r2SCAN+U gives orthorhombic V2O3F (Cmcm, orthorhombic) a C44 of 72.6 GPa, a C55 of 75.1 GPa and a C66 of 34.3 GPa. DFT-r2SCAN gives trigonal PdPtBi2 (P-3m1, trigonal) a density of states at the Fermi energy including spin-orbit interaction of 0.49 per eV per atom.